Calculated properties

* reaction BF₂I(g) + e⁻ → BFI⁻(g) + F(g): CCSD(T)//ωB97X-D3(BJ) (remark: not checked against measurements) minimum energy thermochemically required for the reaction at 0 K 5.03 eV
* gas-phase dissociative ionization e⁻ + c-C4F6 → C4F5 (SMILES F[C]1C(F)=C(F)C1(F)F) + F⁺ + 2 e⁻, parent molecule: hexafluorocyclobutene: r²SCAN-D4//ωB97X-D3(BJ) minimum energy thermochemically required for the reaction at 0 K 22.29 eV
* gas-phase dissociative ionization e⁻ + pyrrolidine → C4H8N⁺ (SMILES [CH]1CCCN1) + H + 2 e⁻: CCSD(T)//ωB97X-D3(BJ) minimum energy thermochemically required for the reaction at 0 K 9.09 eV
* the gas-phase dissociative electron attachment e⁻ + SiH2(vinyl) → SiH2 + C2H3⁻: CCSD(T)//ωB97X-D3(BJ) (remark: not checked against measurements) minimum energy thermochemically required for the reaction at 0 K 2.49 eV
* gas-phase ion-pair formation e⁻ + NHSiMe3 → (CH3)2SiNH⁺ + CH3⁻ + e⁻, parent molecule: trimethylsilylaminyl radical: CCSD(T)//ωB97X-D3(BJ) (remark: not checked against measurements) minimum energy thermochemically required for the reaction at 0 K 10.08 eV
* gas-phase ion-pair formation e⁻ + Mo(acac) → Mo⁺ + acac⁻ + e⁻, acac: acetylacetonato: r²SCAN-D4//ωB97X-D3(BJ) (remark: not checked against measurements; a ground state's spin is unsure) minimum energy thermochemically required for the reaction at 0 K 7.83 eV
* the gas-phase dissociative ionization e⁻ + MoBr(CO)2 → MoBr(CO)⁺ + CO + 2 e⁻: ωB97M-V//ωB97X-D3(BJ) (remark: not checked against measurements; a ground state's spin is unsure) minimum energy thermochemically required for the reaction at 0 K 9.05 eV
* GaH(OH)⁺ + H + 2e⁻ channel in electron ionization of gaseous GaH₂(OH): PBE0-D3(BJ)//ωB97X-D3(BJ) (remark: not checked against measurements) minimum energy thermochemically required for the reaction at 0 K 10.51 eV
* gas-phase dissociative ionization e⁻ + Si(NMe2)2(OiPr) → Si(NMe2)2 + OiPr⁺ (rearranged) + 2 e⁻: r²SCAN-D4//ωB97X-D3(BJ) (remark: not checked against measurements) minimum energy thermochemically required for the reaction at 0 K 8.73 eV
* gas-phase dissociative ionization e⁻ + SnHMe → SnMe + H⁺ + 2 e⁻: CCSD(T)//ωB97X-D3(BJ) (remark: not checked against measurements) minimum energy thermochemically required for the reaction at 0 K 16.20 eV
* dissociative electron attachment to gas-phase NBr₂ giving NBr⁻ (a weakly bound complex of fragments) + Br: ωB97M-V//ωB97X-D3(BJ) (remark: not checked against measurements) minimum energy thermochemically required for the reaction at 0 K 0.24 eV
* gas-phase ion-pair formation e⁻ + Mo(PhEt)(CO)2 → Mo(PhEt)(CO)⁻ + CO⁺ + e⁻, PhEt: ethylbenzene: PBE0-D3(BJ)//ωB97X-D3(BJ) (remark: not checked against measurements) minimum energy thermochemically required for the reaction at 0 K 15.44 eV
* reaction NbOBr₂(g) + e⁻ → NbOBr⁻(g) + Br(g): B2GP-PLYP-D3(BJ)//ωB97X-D3(BJ) (remark: not checked against measurements) minimum energy thermochemically required for the reaction at 0 K 2.64 eV
* gas-phase ion-pair dissociation e⁻ + TeH(SiH₃) → Te(SiH₃)⁺ + H⁻ + e⁻: CCSD(T)//ωB97X-D3(BJ) (remark: not checked against measurements) minimum energy thermochemically required for the reaction at 0 K 10.49 eV
* gas-phase dissociative electron attachment e⁻ + acnac → CH3C(O)CHC(CH3)N + CH3⁻, parent molecule: the neutral radical of the 4-methylamino-3-penten-2-onato ligand: ωB97M-V//ωB97X-D3(BJ) (remark: not checked against measurements) minimum energy thermochemically required for the reaction at 0 K 3.01 eV
* gas-phase ion-pair formation e⁻ + Ru(acac)(cod) → Ru(acac)⁻ + cod⁺ + e⁻, acac: acetylacetonato, cod: 1,5-cyclooctadiene: B2GP-PLYP-D3(BJ)//ωB97X-D3(BJ) (remark: not checked against measurements) minimum energy thermochemically required for the reaction at 0 K 12.06 eV
* reaction WF₃(OH)(g) + e⁻ → WF₂(OH)(g) + F⁻(g): B2GP-PLYP-D3(BJ)//ωB97X-D3(BJ) (remark: not checked against measurements; a ground state's spin is unsure) minimum energy thermochemically required for the reaction at 0 K 2.20 eV
* gas-phase ion-pair dissociation e⁻ + ScH₃ → ScH₂⁺ + H⁻ + e⁻: PBE0-D3(BJ)//ωB97X-D3(BJ) (remark: not checked against measurements; a ground state's spin is unsure) minimum energy thermochemically required for the reaction at 0 K 9.00 eV
* gas-phase ion-pair formation e⁻ + GeEtCl2 → GeCl2⁻ + C2H5⁺ + e⁻: r²SCAN-D4//ωB97X-D3(BJ) (remark: not checked against measurements) minimum energy thermochemically required for the reaction at 0 K 7.89 eV
* gas-phase ion-pair formation e⁻ + Si(NEt2)2 → Si(NEt2)⁻ + NEt2⁺ (rearranged) + e⁻: r²SCAN-D4//ωB97X-D3(BJ) (remark: not checked against measurements; a ground state's spin is unsure) minimum energy thermochemically required for the reaction at 0 K 8.13 eV
* gas-phase ion-pair formation e⁻ + SnMe2F → SnMe2⁺ + F⁻ + e⁻: B2GP-PLYP-D3(BJ)//ωB97X-D3(BJ) (remark: not checked against measurements) minimum energy thermochemically required for the reaction at 0 K 8.28 eV
* the gas-phase ion-pair formation e⁻ + Al(NCO)3 → Al(NCO)2⁺ + NCO⁻ + e⁻: ωB97M-V//ωB97X-D3(BJ) (remark: not checked against measurements) minimum energy thermochemically required for the reaction at 0 K 9.35 eV
* the gas-phase dissociative electron attachment e⁻ + Ru(allyl)Br(CO)2 → Ru(allyl)(CO)2 + Br⁻: r²SCAN-D4//ωB97X-D3(BJ) (remark: not checked against measurements) minimum energy thermochemically required for the reaction at 0 K -0.56 eV
* gas-phase ion-pair formation e⁻ + MoCl2(NCMe) → MoCl2⁻ + MeCN⁺ + e⁻, NCMe: acetonitrile: ωB97M-V//ωB97X-D3(BJ) (remark: not checked against measurements) minimum energy thermochemically required for the reaction at 0 K 11.09 eV
* gas-phase dissociative ionization e⁻ + ZrCl4(py) → ZrCl4⁺ + pyridine + 2 e⁻, py: pyridine: PBE0-D3(BJ)//ωB97X-D3(BJ) (remark: not checked against measurements) minimum energy thermochemically required for the reaction at 0 K 12.07 eV
* gas-phase dissociative electron attachment e⁻ + RuCpEt(CO) → RuCp(CO)⁻ + C2H5: PBE0-D3(BJ)//ωB97X-D3(BJ) (remark: not checked against measurements) minimum energy thermochemically required for the reaction at 0 K 1.71 eV
* gas-phase dissociative electron attachment e⁻ + GaMe3(CO) → GaMe3⁻ + CO: CCSD(T)//ωB97X-D3(BJ) (remark: not checked against measurements) minimum energy thermochemically required for the reaction at 0 K 0.28 eV
* gas-phase dissociative electron attachment e⁻ + MeN=CH2 → CH3NCH + H⁻, parent molecule: N-methylmethanimine: r²SCAN-D4//ωB97X-D3(BJ) (remark: not checked against measurements) minimum energy thermochemically required for the reaction at 0 K 3.25 eV
* dissociative (e,2e) reaction of gas-phase SiOI₂ leading to neutral SiI₂ and the O⁺ ion: ωB97M-V//ωB97X-D3(BJ) (remark: not checked against measurements) minimum energy thermochemically required for the reaction at 0 K 19.20 eV
* gas-phase ion-pair formation e⁻ + BMe2(SiCl3) → BMe(SiCl3)⁺ + CH3⁻ + e⁻: B2GP-PLYP-D3(BJ)//ωB97X-D3(BJ) (remark: not checked against measurements) minimum energy thermochemically required for the reaction at 0 K 11.27 eV
* reaction TaF₃(g) + e⁻ → TaF₂⁻(g) + F(g): B2GP-PLYP-D3(BJ)//ωB97X-D3(BJ) (remark: not checked against measurements; a ground state's spin is unsure) minimum energy thermochemically required for the reaction at 0 K 5.22 eV
* the gas-phase dissociative electron attachment e⁻ + Ta(SH)2 → Ta(SH) + SH⁻: ωB97M-V//ωB97X-D3(BJ) (remark: not checked against measurements; a ground state's spin is unsure) minimum energy thermochemically required for the reaction at 0 K 1.73 eV